DFT results

Task: estimate the rev-vdW-DF2//r2SCAN+rVV10 result for the reaction O-Hf(C5H5)(NMe2)2* + H → O-Hf(C5H5)(NMe2)* + HNMe2 (ligand's removal by a hydrogen atom; following O-H* + HfCp(NMe2)3 → O-Hf(C5H5)(NMe2)2* + HNMe2; the grafted Hf is bonded to one O of the surface) on α-cristobalite SiO2(101) with 4.9 single silanols per nm² (1.63 nm² cell) (remark: not checked against measurements; the surface has already gained unpaired spins).
Answer: adsorption energy before reaction (negative if bound) -0.66 eV

Q: What does HSE06-D3(BJ)//r2SCAN+rVV10 with a ωB97M-V cluster correction give for the reaction SiH3Cl(g) → SiH2Cl* + H* (dissociative adsorption) at the two atoms of one dimer (bare Si and bare Si) on otherwise H-terminated Si(001)-(2×1) (2.36 nm² simulation cell) (remark: not checked against measurements)?
A: The adsorption energy before reaction (negative if bound) is -0.46 eV and the reaction energy (from the separated reactants to the product) is -2.48 eV.